First-principles data

PBEsol ΔSCF on r2SCAN+rVV10 geometries predicts that a C atom (in C4H11O2Si; bonded to 3 H and O) of the adsorbed product of the step O-Si(nPr)(OMe)2* + H2O → O-Si(nPr)(OH)(OMe)* + MeOH (earlier: Si(nPr)(OMe)3 binds at O-H and loses OMe as MeOH) on (101)-oriented α-cristobalite SiO2 with a single-silanol surface concentration of 4.9 × 10¹⁴ cm⁻² (coverage 0.61 per nm²) (remark: its lab check passed, but had no case like this; the product may have lower forms) has an E_B(C 1s) (adsorbate-free surface E_vac = 0, calibrated to one experimental line) of 291.98 eV.